Computed values

At the LDA level, the (0 0 1) surface of MgTiO3 (#12) (t_film = 11.8 Å) shows an ionization potential (IP) of 8.38 eV.